DFT results

RhIn/AlP(001) metal-semiconductor junction by r2SCAN → specific interfacial energy 0.79 J m⁻²
F-43m InP(110) on Ia-3d Gd3Ga5O12(110) by r2SCAN+rVV10 → interface separation energy 1.15 J m⁻², minimum atom–atom distance between film and substrate 2.14 Å, interfacial dipole shift 1.29 eV
Fm-3m YB12(100) on I-42d CuBSe2(101) by r2SCAN+rVV10 → minimum atom–atom distance between film and substrate 2.04 Å, interfacial dipole shift 0.55 eV
RuAl(110)/Hf-ended SrHfO3(010) interface by r2SCAN+rVV10 (remark: this method failed a lab check: a work of adhesion's change between two substrates) → work of interfacial separation per unit area 1.44 J m⁻², work of adhesion W_ad (at most 2γ_metal) 1.44 J m⁻², Young contact angle θ_Y 118 deg
Fm-3m PrH2(110) on Fd-3m PrPt2(110) by r2SCAN+rVV10 → interface separation energy 2.39 J m⁻², minimum atom–atom distance between film and substrate 1.71 Å, contact potential difference -1.74 eV
Pnma BaBr2(001)/P3_221 SiO2(10-10) junction by r2SCAN+rVV10 with HSE06 band edges → valence band step from SiO2 to BaBr2 1.50 eV, conduction band step from SiO2 to BaBr2 -1.17 eV
a-Dy0.6Er0.4O1.5 in contact with 4H-SiC by r2SCAN (remark: a learned potential made the glass) → density ρ of the insulating film 8.421 g/cm³, electronic dielectric constant of the gate insulator 3.808
Pmmn Cu3Ge(001) on Pnma ZrPtGe(101) by r2SCAN+rVV10 → interface separation energy 2.74 J m⁻², minimum atom–atom distance between film and substrate 2.48 Å, contact potential difference 0.05 eV
Zr2Si/AlN(000-1) metal-semiconductor junction by r2SCAN → specific interfacial energy 1.90 J m⁻²
Ibam SiSe2(100) on P2_12_12_1 BaGeO3(001) by r2SCAN+rVV10 → interface separation energy 0.21 J m⁻², minimum atom–atom distance between film and substrate 3.06 Å, interfacial dipole shift 0.19 eV
single-layer TiS3 in contact with W(110) by r2SCAN+rVV10 with HSE06 band edges (remark: the sheet didn't stay whole; this method failed a lab check: a barrier's change between two contacts, against spectra) → φ_Bn -0.024 eV, φ_Bp 1.139 eV
Cmcm YGe3(001) on Fm-3m SrF2(111) by r2SCAN+rVV10 (remark: this method failed a lab check: work of separation) → interface separation energy 0.69 J m⁻²
crystalline Ti3Ta electrode on a-Al2O3, with 4.5 interfacial O atoms per nm² by r2SCAN (remark: a learned potential made the glass; this method failed its lab check) → gate electrode EWF 3.926 eV
single-layer BiOCl in contact with PtTe2 by r2SCAN+rVV10 with HSE06 band edges (remark: this method failed a lab check: a barrier's change between two contacts, against spectra) → φ_Bp 3.675 eV
Sr(111)/baddeleyite-type ZrO2(−111) interface by r2SCAN+rVV10 (remark: this method failed its lab check) → work of interfacial separation per unit area 1.06 J m⁻², work of adhesion W_ad (at most 2γ_metal) 0.86 J m⁻², Young contact angle θ_Y 0 deg
WGe2 on InAlAs2(110) by r2SCAN → specific interfacial energy 1.31 J m⁻²
Cmcm TaB(111) deposited on R-3m GaGeTe(0001) by r2SCAN+rVV10 with HSE06 band edges (remark: this method failed a lab check: a barrier's change between two metals on one substrate) → φ_Bn 0.19 eV, φ_Bp 0.62 eV
Zr on CdS(000-1) by r2SCAN with HSE06 band edges (remark: this method failed a lab check: a barrier's change between two contacts on one III–V crystal; this method failed a lab check: a barrier's change between two nitrides or other such compounds on Si or Ge) → φ_Bn -0.45 eV, φ_Bp 2.62 eV
Pnnm FeAs2(101) on P42/mnm MnO2(110) by r2SCAN+rVV10 → minimum atom–atom distance between film and substrate 1.79 Å, interfacial dipole shift -2.26 eV
C2/m CuAl(11-2) on F-43m BN(110) by r2SCAN+rVV10 (remark: this method failed a lab check: work of separation) → interface separation energy 1.32 J m⁻²
R3m InGaZnO4(11-20) on R-3c Al2O3(01-12) by r2SCAN+rVV10 → interface separation energy 1.52 J m⁻², minimum atom–atom distance between film and substrate 1.79 Å, interfacial dipole shift -0.30 eV
a-DyGaO3 in contact with GaN by r2SCAN with hybrid band edges (remark: a learned potential made the glass; this method failed a lab check: barrier for electrons; 4f levels left out) → electron injection barrier 0.971 eV
crystalline Ta3NbN4 electrode on a-HfO2, with 2 interfacial O atoms per nm² by r2SCAN (remark: a learned potential made the glass) → work function of the separated electrode 5.112 eV, unrelaxed W_sep 4.272 J m⁻²
In0.375Al0.625As0.6875Sb0.3125–In0.5Al0.5As0.625Sb0.375 heterointerface (substrate: GaSb(001)) by HSE06+SOC → conduction band step from In0.375Al0.625As0.6875Sb0.3125 to In0.5Al0.5As0.625Sb0.375 -0.105 eV, valence band step from In0.5Al0.5As0.625Sb0.375 to In0.375Al0.625As0.6875Sb0.3125 -0.017 eV, computed bandgap of In0.375Al0.625As0.6875Sb0.3125 1.077 eV, computed bandgap of In0.5Al0.5As0.625Sb0.375 0.954 eV